Computed values

MgCo2B2 [Fddd, No. 70] was studied in DFT (r2SCAN), where its electrons per atom (filled shells, Co 3d) equals 7.9, its band centre from the Fermi level (filled shells, Co 3d) equals -2.38 eV, its electrons per atom (filled shells, B 2p) equals 2.7 and its band centre from the Fermi level (filled shells, B 2p) equals -3.82 eV.
Cs5PaSe5 [C2] was studied in r²SCAN+rVV10, where its electrons per atom (filled shells, Cs 5p) equals 6.0, its band centre from the valence band top (filled shells, Cs 5p) equals -8.33 eV, its electrons per atom (filled shells, Pa 6d) equals 2.8, its electrons per atom (filled shells, Pa 5f) equals 1.6, its band centre from the valence band top (filled shells, Pa 5f) equals -0.68 eV and its electrons per atom (filled shells, Se 4p) equals 4.9.